Simulation summary

## chalcopyrite ZnSnAs2, Ta_Zn center, doped with 10% tantalum
HSE12s results
total spin magnetic moment of the cell: 1 μ_B
largest local magnetic moment (spin contribution): 0.587 μ_B

## Pd5Al3 [P63/mcm], V_Al (q = 0) center, 32-atom supercell, Al-rich conditions
r2SCAN results
energy of formation: 2.67 eV

## Cs2AsBr5 [I4mm], V_Cs (q = 0) center, 32-atom cell, chemical potentials of the pure elements
mBEEF results
remark: doubtful: it includes the strain energy of another functional's geometry
energy of formation: 4.95 eV

## BaMgPF [P4/nmm], (100) face, 8.6-Å-thick slab
vdW-DF-C09 results
electron affinity: 1.80 eV

## CaHf4Zn5 [P4/mmm], (101) face, 13.0-Å-thick slab
r2SCAN-L results
workfunction: 3.77 eV

## Ba2Au4Ga3Sn [P-4m2], V_Ga (q = 0) center (4-fold site), 30-atom cell, chemical potentials of the pure elements
MACE-MPA-0 (machine-learned potential) results
energy of formation: 0.63 eV

## Sc10Ga3As3 [P-62m], Ti_Sc center (next to 3 As, 3 Ga and 2 Sc), doped with 5% titanium
optB88-vdW results
remark: doubtful: the average over energy may be far from the value at the Fermi level itself, and can even change the other way
D(E) averaged from about 0.4 eV below to about 0.4 eV above E_F: 0.812 states/eV per atom

## Ag2CdP2S6 [C2/c]
rVV10 results
polycrystalline shear modulus in the Voigt-Reuss-Hill approximation: 13.95 GPa
VRH-averaged elastic modulus E: 37.38 GPa
ν (Hill average): 0.340

## SrAu2SnSe3S [P1]
r2SCANh results
remark: doubtful: it includes the strain energy of another functional's geometry
energy of mixing ΔE_mix (reference states: SrAu2SnSe4 and SrAu2SnS4, both in space group I222): -1.716 meV atom⁻¹

## Sc3GaAl2N6 [P3m1], C_N center (site 6 of 6), 1 of 18 replaced
PBE0 results
remark: doubtful
theoretical largest eigenvalue gap in the neighborhood of the Fermi level: 2.890 eV

## Rb2AgCl7 [C2/m], V_Cl (q = 0) center (next to 2 Cl), cell size N_atoms = 40
PBEsol results
total spin magnetic moment of the cell: 0.989 μ_B
largest local magnetic moment (spin contribution): 0.276 μ_B

## Ta2MoPd [P4/mmm]
PBEsol+DMFT results
maximum long-time d-shell magnetic moment in the paramagnetic phase: 0.032 μ_B
instantaneous d-shell moment (maximum over sites): 1.670 μ_B
QP mass enhancement: 1.022

## Cd2Zn2Hg2S3Se3 [Cm]
Stillinger-Weber (force field) results
B_0: 63 GPa

## Ba2Mg6Sn3 [P-62m], (10-10) face, 7.6-Å-thick slab
HISS results
remark: doubtful
workfunction: 3.14 eV

## RuIr3S8 [R-3]
PBEsol results
D(E) averaged from about 0.4 eV below to about 0.4 eV above E_F: 0.609 states/eV per atom
polycrystalline shear modulus in the Voigt-Reuss-Hill approximation: 108.2 GPa
VRH-averaged elastic modulus E: 272.4 GPa
ω_max(Γ) of the simulation cell: 420.6 cm^-1
energy of mixing ΔE_mix (reference states: IrS2 and RuS2, both in space group Pa-3): 4.973 meV atom⁻¹
ν (Hill average): 0.259

## VB3 [R-3m], B_i (q = 0) center, cell size N_atoms = 32
LDA results
D(E) averaged from about 0.4 eV below to about 0.4 eV above E_F: 0.227 states/eV per atom

## Cs2Al2P2S [C2/m], (010) face, 7.9-Å-thick slab
r2SCAN results
IP: 4.01 eV

## MgCdSTe [Pmm2], neutral S-on-Te antisite, 32-atom cell
HSE06 results
average outward movement of the atoms coordinating the defect site: -0.233 Å
largest atomic shift in the host crystal: 0.257 Å

## Mg2CdZn5O8 [P3m1], neutral Cd-on-Mg antisite (site 2 of 2), 48-atom cell, from the pure elements
MACE-MPA-0 (machine-learned potential) results
energy of formation: 3.43 eV

## Fe5Pt3 [Cmmm], Fe_Pt (q = 0) center (next to 8 Fe and 4 Pt), cell size N_atoms = 32
r2SCAN+rVV10 results
D(E) averaged from about 0.4 eV below to about 0.4 eV above E_F: 0.698 states/eV per atom
spin polarization around the Fermi energy: -62.89 %
total spin magnetic moment of the cell: 67.77 μ_B
largest local magnetic moment (spin contribution): 3.185 μ_B

## MgZn2S2Se [Imm2]
vdW-DF2 results
remark: doubtful: it includes the strain energy of another functional's geometry
heat of formation: -1.11 eV atom⁻¹

## ordered Mg0.2Zn0.8O [Immm], (010) face, 8.5-Å-thick slab
LDA (VWN) results
remark: doubtful: it includes the strain energy of another functional's geometry
surface energy γ: 1.03 J/m²

## Hf4GePN2 [P-6m2], neutral O interstitial, 32-atom cell
WC results
D(E) averaged from about 0.4 eV below to about 0.4 eV above E_F: 0.310 states/eV per atom

## In6NPAs4 [Pm], neutral In vacancy (site 5 of 6), 24-atom cell, from the pure elements
LDA results
remark: doubtful: it includes the strain energy of another functional's geometry
energy of formation: 2.78 eV